Q: What does LC-ωPBE give for In<sub>2</sub>AlAsSb<sub>2</sub> in P3m1 (+1% biaxial strain in the (0001) plane)?
A: The V/N is 29.6 Å^3/atom.

Task: estimate the PET-OMat-S (machine-learned potential) result for ErMnFe4 in F-43m.
Answer: V/N 13.8 Å^3/atom

Q: What does DFT (PBEsol) give for WC-type MoC?
A: The DOS near E<sub>F</sub> (about ±0.2 eV) is 0.209 states/eV per atom and the average electron speed at the Fermi level is 5.795 10⁵ m/s.

Task: estimate the WC result for Ca<sub>2</sub>MgSe<sub>3</sub> in Immm.
Answer: calculated bandgap energy 2.18 eV

Q: What does PET-OMat-S (machine-learned potential) give for BiCuO<sub>4</sub> in Cmmm (+1% biaxial strain in the (001) plane)?
A: The lowest optical phonon frequency at Γ (imaginary shown as negative) is 30.45 cm⁻¹.

Task: estimate the DFT (PBEsol) result for Ca3AlO in Pm-3m (+0.5% uniaxial strain along [110]) (remark: doubtful: the k-mesh, or the interpolation on it, may be too coarse).
Answer: elastic strain energy 0.154 meV/atom and uniaxial stress σ (positive in tension) 0.455 GPa

Task: estimate the DFT (PBEsol) result for HfTaNi<sub>4</sub>Si<sub>4</sub> in Cmmm.
Answer: DOS near E<sub>F</sub> (about ±0.2 eV) 0.554 states/eV per atom

Q: What does DFT (PBEsol) give for Cd<sub>5</sub>ZnTeS<sub>3</sub>Se<sub>2</sub> in Cm?
A: The V/N is 26.2 Å^3/atom.

Q: What does PET-OMat-S+D3(BJ) (machine-learned potential) give for CaMgVI<sub>6</sub> in P312?
A: The G<sub>Hill</sub> is 8.35 GPa, the Young's modulus E in the Hill approximation is 21.45 GPa, the highest Γ-point phonon frequency of the simulation cell is 231.6 cm⁻¹, the energy relative to the composition-weighted average of Mg<sub>2</sub>VI<sub>6</sub> and Ca<sub>2</sub>VI<sub>6</sub> in their P-31m forms is 3.824 meV/atom and the ν (Hill average) is 0.284.

Q: What does MACE-MPA-0 (machine-learned potential) give for CaCu2O3 in Pmmn?
A: The E<sub>f</sub> is -1.50 eV/atom.

Task: estimate the DFT-LDA result for LaZnSi in P6<sub>3</sub>/mmc.
Answer: DOS near E<sub>F</sub> (about ±0.2 eV) 0.709 states/eV per atom

Task: estimate the DFT (r2SCAN) result for BaLaZn<sub>2</sub>Ge<sub>2</sub> in P-3m1.
Answer: V/N 25.3 Å^3/atom